Simulation summary

## diamond-cubic Ge (Fd-3m), interstitial Pt, neutral, 1e20 defects/cm³
r2SCAN + T-matrix and Boltzmann transport results
remark: this method missed its lab check
mean phonon-defect scattering rate (0.5 THz): 0.14 ns⁻¹
mean phonon-defect scattering rate (1 THz): 27 ns⁻¹
mean phonon-defect scattering rate (1.5 THz): 68 ns⁻¹
mean phonon-defect scattering rate (2 THz): 47 ns⁻¹
mean phonon-defect scattering rate (3 THz): 86 ns⁻¹
mean phonon-defect scattering rate (4 THz): 44 ns⁻¹

## boron monoarsenide (BAs) (#216), As-site O in the core of the 30° As-core Shockley partial, Burgers vector 1/6⟨112⟩, line along ⟨110⟩, glide plane (111), core structure: glide set, with its core atoms paired along the line, one defect per 13.5 Å of line
DFT-r2SCAN results
remark: this method missed its lab check in Si
binding energy to the dislocation (positive if they attract, charge 0): 1.95 eV

## α-cristobalite SiO2(101) with 4.9 single silanols per nm², band of the Si-O stretch of OH bonded to Hf and Si (one mode per cell) at the reacting site after the step O-HfBr3* + H2S → O-HfBr2(SH)* + HBr (earlier: HfBr4 binds at O-H and loses Br as HBr), 1.6 nm² cell
DFT-PBEsol results
remark: not checked against measurements; the product may have lower forms; rough, from few k-points
infrared intensity (per cell, summed over both in-plane directions): 260 km/mol

## β-Si3N4(0001) with 6.0 NH2/nm² and 6.0 NH/nm², band of the scissor of CH2 bonded to two C (one mode per cell) at the reacting site after the step N-H* + Ru(EtCp)(dmpd) → N-Ru(EtCp)* + Hdmpd (dmpd = 2,4-dimethylpentadienyl), 1.5 nm² cell
rev-vdW-DF2 results
remark: such values missed their lab check in r2SCAN+rVV10; the product may have lower forms
harmonic wavenumber: 1413 cm-1

## gas-phase abstraction Ru(acac)3 + H → Ru(CH3C(O)CHC(CH2)O)(acac)2 + H2, acac: acetylacetonate
transition-state theory with Eckart tunneling on PW6B95-D3(BJ)//ωB97X-D3(BJ) results
remark: not checked against measurements
log10 of the rate constant in cm³ molecule⁻¹ s⁻¹ (100 °C, high-pressure limit): -13.2
log10 of the rate constant in cm³ molecule⁻¹ s⁻¹ (200 °C, high-pressure limit): -12.8
log10 of the rate constant in cm³ molecule⁻¹ s⁻¹ (300 °C, high-pressure limit): -12.4
log10 of the rate constant in cm³ molecule⁻¹ s⁻¹ (400 °C, high-pressure limit): -12.1

## a shorted capacitor of polar (Pca21) Hf0.5Zr0.5O2 (111) between Ru(0001) electrodes, 6 cation planes thick, ordered alloy, hcp Ru strained to fit the film, abrupt single-domain model, polarization counted from cubic fluorite, with Zr in place of all the outermost cations at its top interface, polarized toward the top interface
PBEsol on r2SCAN+rVV10 geometries results
remark: the same calculation in HSE06 missed its lab check
electron barrier (interface that the polarization points away from): 1.56 eV
electron barrier (interface that the polarization points toward): 1.82 eV
hole barrier (interface that the polarization points away from): 2.45 eV
hole barrier (interface that the polarization points toward): 2.19 eV

## reaction Co(tmeda)Cl2* → Co(tmeda)Cl* + Cl* on Co(0001), tmeda: tetramethylethylenediamine
harmonic transition-state theory on optB88-vdW//rev-vdW-DF2 results
remark: the same calculation in rev-vdW-DF2 missed its lab check on barriers; the path may not begin at the reactant's pose; it probably has a faster way to split; no saddle was found on the path; further bonds break past the saddle
log10 of the reaction probability per collision from the gas (300 °C): 0.0

## amorphous In-Zn oxide (In:Zn = 1:5), Zn atom (bonded to 3 O and 1 H; to 4 O without the defect; 1.73 Å from the defect) at an O vacancy holding one H (charge +1; as H on metal; the missing O was bonded to 1 In and 3 Zn; nearest metals Zn at 2.1 Å, Zn at 2.2 Å, Zn at 2.4 Å, In at 2.4 Å and Zn at 3.1 Å)
LAK on r2SCAN geometries results
remark: such values missed their lab check; a learned potential made the glass
quadrupole coupling C_Q of ⁶⁷Zn: 14.3 MHz

## bixbyite scandium(III) oxide, pair made of substitutional Zr on the Sc site and the Sc vacancy, in the lowest form on its migration path
DFT-PBEsol results
remark: a rival form or path lies close; not checked against measurements
lowest principal value of the elastic dipole (positive if it expands the crystal) (charge -2, Fermi level at the valence band top): 6.6 eV
middle principal value of the elastic dipole (positive if it expands the crystal) (charge -2, Fermi level at the valence band top): 7.8 eV
highest principal value of the elastic dipole (positive if it expands the crystal) (charge -2, Fermi level at the valence band top): 14.6 eV

## gas-phase ligand exchange between TiHF3 and AlH3 to form TiH2F2 and AlH2F
collision-limit rate theory on ωB97M-V//ωB97X-D3(BJ) results
remark: not checked against measurements; no saddle was found, and the real rate may be far lower; one step's saddle wasn't found in DFT
log10 of an upper bound on the reaction probability per collision (100 °C, high-pressure limit): -2.7
log10 of an upper bound on the reaction probability per collision (200 °C, high-pressure limit): -1.9
log10 of an upper bound on the reaction probability per collision (300 °C, high-pressure limit): -1.5
log10 of an upper bound on the reaction probability per collision (400 °C, high-pressure limit): -1.1

## GaAlAs2 (P-4m2) with a substitutional Se concentration of 6.8×10²⁰/cm³ (3.12% of As lattice sites), ordered alloy, periodic array of neutral dopants, at the undoped r2SCAN lattice, no spin-orbit coupling
LAK on r2SCAN geometries results
remark: not checked against measurements
dopant scattering potential for electrons (rms matrix element times cell volume, between states 1.11 Å⁻¹ apart and 0.00 eV from the band edge): 69 eV Å³

## Fe(110) with an adatom, reaction Fe(CH3COO)2* → Fe(CH3COO)2(g) at the added Fe atom (originally bonded to 4 Fe), 1.44 nm² cell
RPBE//r2SCAN+rVV10 results
remark: not checked against measurements; a state may be metastable; its electronic state is in doubt
desorption energy of the etch product: 2.21 eV

## the gas-phase ligand exchange SnH3(CH3) + AlH3 → SnH4 + AlH2(CH3)
PBE0-D3(BJ)//ωB97X-D3(BJ) results
remark: not checked against measurements
activation enthalpy at 298 K (from separated reactants, singlet path): 29.3 kJ/mol

## gas-phase ion-pair formation e⁻ + NiF(iPr-amd) → Ni(iPr-amd)⁺ + F⁻ + e⁻, iPr-amd: N,N'-diisopropylacetamidinato
ωB97M-V//ωB97X-D3(BJ) results
remark: not checked against measurements
thermochemical threshold energy at 0 K: 7.98 eV

## SiHCl3* → SiHCl2* + Cl* on the Si-terminated NbSi2(10-12) surface with 3.9 CH3O/nm² preadsorbed, 1.53 nm² cell
rev-vdW-DF2 results
remark: this method missed its lab check on clean surfaces' barriers; the path may rise further; only an estimate, as no saddle converged
energy of the transition state relative to the gas-phase reactant: -0.12 eV

## rearranged form of bare β-Ga2O3(010), recoil ejection of O from the surface, kick 50° from the outward normal at a random open azimuth to the O atom, which has 2 O-Ga bonds to the surface and is outermost, 1.37 nm² cell at 0 K
DFT-r2SCAN results
remark: not checked against measurements
frozen-atom removal energy (to take neutral O far away with every atom frozen): 6.33 eV